DFT results

Task: estimate the r2SCAN meta-GGA result for BaTiO3 (Amm2) (remark: has imaginary modes).
Answer: most imaginary phonon frequency -74 1/cm, ω_max 782 1/cm and highest LO phonon frequency at Γ 720 1/cm

Task: estimate the r2SCAN meta-GGA result for monoclinic CaGa2GeO6 (C2/c) (remark: has imaginary modes).
Answer: most imaginary phonon frequency -36 1/cm, ω_max 870 1/cm and highest LO phonon frequency at Γ 870 1/cm